crystal & case & theory & remark & result \\
\hline
a-InGaZnO (In:Ga:Zn = 2:1:3) & O atom (neighbours Zn at 1.83 Å (which has 3 O), Zn at 1.96 Å (4 O), Zn at 2.02 Å (4 O), In at 2.40 Å (6 O); 2.82 Å from the defect) at an O vacancy (charge +2; the missing O was bonded to 1 Ga and 3 Zn; nearest metals Zn at 2.2 Å, Ga at 2.2 Å, Zn at 2.2 Å, Zn at 2.6 Å and Ga at 3.2 Å), spectrum broadened by 1 eV, photon energies calibrated using the experimental ZnO peak & LAK with a full core hole on r²SCAN geometries & not checked against measurements; a learned potential made the glass; includes a lasting rearrangement of the glass & O K-edge XANES peak height (absolute cross section, peak 1 of 6) 0.90 Mb; cross section at the 2nd of 6 maxima in the O K-edge NEXAFS 0.88 Mb; σ$_{peak}$ (O K-edge XAS, peak 3 of 6) 0.85 Mb; maximum cross-section of the 4th of 6 peaks in the O K-edge absorption spectrum 0.51 Mb; maximum cross-section of the 5th of 6 peaks in the O K-edge absorption spectrum 0.38 Mb; maximum cross-section of the 6th of 6 peaks in the O K-edge absorption spectrum 0.44 Mb \\
amorphous In-Ga oxide (In:Ga = 1:2) & O atom (neighbours Ga at 1.89 Å (which has 5 O), Ga at 2.07 Å (5 O), In at 2.09 Å (5 O), In at 2.22 Å (6 O); 3.97 Å from the defect) at an O vacancy (charge +2; the missing O was bonded to 2 In and 1 Ga; nearest metals Ga at 2.1 Å, In at 2.4 Å, In at 2.7 Å, Ga at 3.0 Å and Ga at 3.4 Å), 1 eV broadening, energy scale calibrated to ZnO's measured peak & r²SCAN with a full core hole & not checked against measurements; a learned potential made the glass & O K-edge XANES peak height (absolute cross section, peak 1 of 3) 1.16 Mb; cross section at the 2nd of 3 maxima in the O K-edge NEXAFS 0.78 Mb; σ$_{peak}$ (O K-edge XAS, peak 3 of 3) 0.42 Mb \\